DFT (r2SCAN) predicts that CuMnO3 [Cm] has a calculated lowest direct bandgap of 0.43 eV.

r2SCAN+rVV10 gives KNa$_{2}$Au$_{3}$Te$_{3}$ [R$\bar{3}$c] a formation energy from the elements of -0.61 eV atom⁻¹.

DFT (r2SCAN) predicts that FeV$_{2}$Se$_{4}$ [P2/m] has a formation energy from the elements of -0.77 eV atom⁻¹.

DFT (r2SCAN) predicts that Ca$_{2}$La$_{2}$O$_{3}$Te$_{2}$ [I4/mmm] has a formation energy from the elements of -2.83 eV atom⁻¹.